Simulation summary

Crystal, Symmetry, Functional, Magnetic moment [μB per atom]
BiGa2Se4, P4/nnc, r2SCAN+rVV10, 0.00
Fe6CoIn, P4/mmm, DFT (r2SCAN), 2.24